DFT results

| crystal | symmetry | system | functional | result |
|---|---|---|---|---|
| IrPt2Ag | No. 47 | in the IrPt2Cu lattice | HSE06 | theoretical electronic band gap 0.00 eV |
| RbIrTe2 | No. 164 | - | HSE06 | formation enthalpy -0.70 eV per atom |
| Zn2MoO5 | No. 5 | at 6 gigapascals | HSE06 | lowest zone-center optical phonon frequency (negative if imaginary) 108.3 1/cm |
| HfGe | Fm-3m | - | PBEsol | N(E) within ~0.4 eV of EF 0.270 states/eV per atom; G_VRH 47.12 GPa; E_Hill 125.8 GPa; elastic modulus C11 298.6 GPa; elastic modulus C12 40.78 GPa; elastic modulus C44 20.24 GPa |
| HfPSe | Immm | - | optPBE-vdW | N(E) within ~0.2 eV of EF 0.185 states/eV per atom |
| Hg2Mg3ZnS6 | Cm | - | MACE-MPA-0 (machine-learned potential) | average volume per atom 23.9 Å3/atom |
| TaRuIrCu | No. 47 | - | PET-OMat-S (machine-learned potential) | G_VRH 109.5 GPa; E_Hill 285.3 GPa; polycrystalline Poisson's ratio ν (Hill average) 0.303; longitudinal wave velocity of the polycrystalline aggregate 5.014 km/s; polycrystalline transverse sound velocity 2.664 km/s; θD from the mean sound velocity 363.6 K |
| InB3As2Sb2 | P-4m2 | - | r²SCAN+SOC | N(E) within ~0.2 eV of EF 0.017 states/eV per atom |